DFT-PBEsol predicts that SrNiIn (Pnma, no. 62) has a mean density of states in a window of roughly ±0.4 eV centred on E$_{F}$ of 0.648 states/eV per atom, a VRH shear modulus G of 23.21 GPa, an E$_{VRH}$ of 61.25 GPa, a ν$_{H}$ of 0.319, a v$_{L}$ (polycrystal) of 3.680 km/s and a shear sound speed (polycrystalline) of 1.896 km/s.